Computed values

Compound  System  Functional  Remark  Result
thermal ALD of Pt from CpPtMe3 and H2O2 (precursor first) on Pt(111)  doses: 10 Pa for 2 s then 100 Pa for 10 s, with 5 s purges  a mean-field microkinetic model on rev-vdW-DF2 (worse than guessing on published processes)  this model missed its lab check; the precursor already loosens a ligand as it lands; the model has no sink for the precursor's carbon, so any that stays limits growth; saturation is unsure, as dense layers rebuild the surface; self-limited growth  net areal density of Pt atoms added per cycle at 200 °C 1.9 atoms/nm²; net areal density of Pt atoms added per cycle at 300 °C 2.5 atoms/nm²; net areal density of Pt atoms added per cycle at 400 °C 2.2 atoms/nm²
thermal ALD of PtSi on Si-terminated PtSi(011) (axes b < a < c) from Pt(CH3)2(cod), then SiHCl3, then H2  doses: 10 Pa for 2 s then 100 Pa for 10 s then 100 Pa for 10 s, with 5 s purges, cod: 1,5-cyclooctadiene  a mean-field microkinetic model on RPBE//rev-vdW-DF2 (worse than guessing on published processes)  this model missed its lab check; growth from the precursor alone may be false; the model has no sink for the precursor's carbon, so any that stays limits growth; some by-products' volatility is assumed; no growth of PtSi; that may be false, as this functional puts deposition too far uphill  net areal density of Pt atoms added per cycle at 200 °C 0.00 atoms/nm²; net areal density of Si atoms added per cycle at 200 °C 0.00 atoms/nm²